Simulation summary

We ran GGA-PBE on intermetallic Zr3Pd3Bi4 [No. 220] and found that its magnetization M is 0.00 μ_B/atom. We ran GGA-PBE on TlF (thallium fluoride) [No. 198] and found that its magnetization M is 0.00 μ_B/atom. We ran GGA-PBE on the tantalum iridium silicide Ta3Ir2Si3 [No. 63] and found that its magnetization M is 0.00 μ_B/atom. When Cu2FeSnSe4 [I-42m] is calculated with GGA-PBE, the magnetization M is 0.00 μ_B/atom. When La3FeSb6 [C2/m] is calculated with r²SCAN, the magnetization M is 0.00 μ_B/atom. When SrIr3GaSi [P-6m2] is calculated with r²SCAN, the magnetization M is 0.00 μ_B/atom. We ran r²SCAN+U on MnSiF6 [R-3] (remark: the magnetic order is undecided) and found that its magnetization M is 0.00 μ_B/atom. We ran r²SCAN on nepheline (AlNaO4Si) and found that its magnetization M is 0.00 μ_B/atom. When the calcium nickel ruthenium boride CaNiRu2B2 [No. 74] is calculated with r²SCAN, the magnetization M is 0.00 μ_B/atom. When the sodium palladium antimonide Na3PdSb [No. 198] is calculated with r²SCAN, the magnetization M is 0.00 μ_B/atom. When Ag5Fe3Ga2S10 [Pm] is calculated with r²SCAN+rVV10, the magnetization M is 0.00 μ_B/atom. When the rubidium bismuth titanium sulfide Rb2Bi2TiS6 [No. 162] is calculated with r²SCAN+rVV10, the magnetization M is 0.00 μ_B/atom.